Computed values

## Cu5ScO4 (space group #13)
DFT-r2SCAN results
enthalpy of formation: -1.26 eV/atom

## Pt2InGe (space group Pmmn)
r2SCAN+rVV10 results
mean atomic volume: 18.3 Å^3/atom